We ran r2SCAN+rVV10//rev-vdW-DF2 on Hf(CH3)Cp2 adsorbed on Hf/N-terminated HfN(100) (remark: the same calculation in rev-vdW-DF2 missed its lab check) and found that its formation energy (against Hf(s), CH4(g) and H2(g)) is 10.00 eV.